{"formula": "PF2/IrAl(110) with mixed Al/Ir termination", "xc": "rev-vdW-DF2", "nearest-neighbour P_ads–Ir_surf distance [Å]": 2.25, "nearest-neighbour P_ads–Al_surf distance [Å]": 2.88, "F–P bond distance in the adsorbate [Å]": 1.60}